First-principles data

| Crystal | Symmetry | Case | Method | Remark | Result | observed |
|---|---|---|---|---|---|---|
| cubic AlSb | - | - | DFT-PBE | doubtful | average ε∞ 12.07; static refractive index n(0) averaged over directions 3.474 | electronic permittivity = 9.88 (cubic), refractive index = 3.5 (at the band-gap energy) |
| BN | Fmm2, No. 42 | atomically thin sheet, N = 4 layers | r2SCAN+rVV10 | - | conduction-band effective mass 0.41 m₀ | - |